Compound; Space group; Theory; Result
CdNa2Sn; P63/mmc, No. 194; r2SCAN with spin-orbit coupling; inversion energy by r2SCAN (negative if inverted) -0.03 eV
BeF6Rb2; Fm-3m, No. 225; DFT-r2SCAN; net moment 0.2 μB per atom
Ti2CN; P4/mmm; DFT-r2SCAN; energy of formation -1.5 eV per atom
GeO5Sb2; Cmc21, No. 36; DFT-r2SCAN; "density 5.73 g/cm³; energy above competing phases 56 meV/atom; cohesive energy 4.40 eV/atom"
BaPt2Ra; P-6m2, No. 187; DFT-r2SCAN; "density 9.94 g/cm³; energy above competing phases 0 meV/atom; cohesive energy 4.54 eV/atom; states at Fermi level 0.22 per eV per atom"
Cs2SSe; Imm2, No. 44; r2SCAN+rVV10; volume 44 Å³ per atom
KNa3Al4Si4O16; I-4; DFT-r2SCAN; "electronic permittivity 2.29; lowest optical vibration at Γ 52 cm⁻¹; highest vibration at Γ, with the longitudinal shift 1100 cm⁻¹; mean frequency of the polar vibrations 162 cm⁻¹"
Sr3Sc2O5I2; Cmcm; DFT-r2SCAN; "electron mass in the lightest direction 0.58 mₑ; density-of-states mass of the electrons 1.46 mₑ; electrons' distance to the next band at their edge 0.23 eV; electrons' least distance to the next band, among the states near their edge 0.12 eV; distance from the electrons' edge to the other spin's 0.00 eV; hole mass in the lightest direction 0.83 mₑ"
B6CeCo6Ni6; R-3m, No. 166; DFT-r2SCAN; volume 10 Å³ per atom
potassium hexabromopalladate (K2PdBr6); I4/m, No. 87; r2SCAN+rVV10; energy of formation -1.1 eV per atom
PdSbTi6; Pm-3, No. 200; DFT-r2SCAN; net moment 0.0 μB per atom
Heusler Ru2MnGa; Fm-3m; DFT-r2SCAN; "largest atomic moment 3.02 μB; magnetisation 0.00 T; size of the spin polarisation at Fermi level 0.0 %; lead of parallel spins over the best other order -46.5 meV per magnetic atom"
CdNi3Zn2; P4/mmm, No. 123; DFT-PBEsol; "logarithmic mean energy of the phonons that couple 13.8 meV; product of λ and the phonons' mean square energy 40 meV²"
CsCa(CO3)F; P-6m2; DFT-HSE06; theoretical band gap 6.2 eV
Mg2PdZn; Fm-3m; DFT-r2SCAN; "share of sunlight that a flat surface absorbs 21 %; plasmonic quality −ε1/ε2 at 633 nm 0.48; reflectance at 633 nm 67 %; transmittance of daylight through a film 10 nm thick 20 %"
ClSeY; Pmmn, No. 59; DD-r2SCANH with spin-orbit coupling; theoretical band gap 3.9 eV